First-principles data

Calculations on O_{C} in diamond (C) (charge -1, Cs but nearly C2v symmetry, atom: the defect's O, with 2 C as neighbours) with RPBE at r2SCAN's lattice yield an Einstein frequency along the stiffest axis (all other atoms fixed) of 801 cm^-1.